DFT results

PdPt3Cu4 [Im-3m]; RPA@r2SCAN; E_form -0.15 eV per atom
La3NbO7 [Cmcm], Ca substituting for La (4-fold site), 8.33% Ca; r²SCAN; lattice parameter a 11.15 Å; lattice constant b 7.627 Å; cell length c 7.748 Å; average nearest-neighbor distance at the 4-coordinate dopant site 2.400 Å; volume change per atom 0.046 %